Computed values

- (11-20)-oriented PtSrBaGe surface in #160, d_slab = 6.6 Å: HSE12s (remark: doubtful: it includes the strain energy of another functional's geometry) surface energy 0.6 J m-2
- (10-10)-oriented InY3Mg2 surface in #164, d_slab = 9.1 Å: hybrid DFT (HSE06) (remark: doubtful: it includes the strain energy of another functional's geometry) surface energy 1.2 J m-2